Calculated properties

HISS+SOC gives the (100) face of orthorhombic La₂OSe₂ (space group Cmc2₁, orthorhombic) (slab thickness = 4.2 Å) an electron affinity (EA) of 2.8 eV.